Computed values

hexagonal As1 La2 Pd2 Si1 [P-6m2, hexagonal], (11-20) facet, film thickness 4.3 Å | r²SCAN+SOC | density of states within about 0.2 eV of the Fermi level 0.707 states/eV per atom